First-principles data

vdW-DF-cx predicts that the (010) face of PdAgS$_{4}$ (space group P2/c) (7.7 Å thick film) has a work function φ of 5.17 eV.

DFT (LDA) predicts that the (0001) face of Ti$_{2}$TaMo$_{2}$ (space group R$\bar{3}$m) (9.2 Å thick film) has a work function φ of 3.85 eV.

r2SCAN+SOC gives the (110) face of GaGe$_{2}$Bi (space group I$\bar{4}$2d) (8.5 Å thick film) a work function φ of 4.33 eV.

DFT (r2SCAN) predicts that the (010) face of CoPt$_{3}$Ni$_{2}$ (space group Cmmm) (17.0 Å thick film) has a work function φ of 5.21 eV.